## MgMn₂S₄ (space group No. 10)
r2SCAN results
elastic stiffness C11: 89.7 GPa
elastic stiffness C12: 29.8 GPa
elastic stiffness C13: 3.5 GPa
elastic stiffness C22: 150 GPa
elastic stiffness C23: 31.2 GPa
elastic stiffness C33: 70.0 GPa